When Rb4AuBr3 (space group Cmmm) is calculated with LDA (VWN) (remark: doubtful), the hole mass (harmonic mean over directions) is 3.342 m_e.

When CaAg2Se2 (space group P-3m1) is calculated with AK13, the hole mass (harmonic mean over directions) is 0.792 m_e.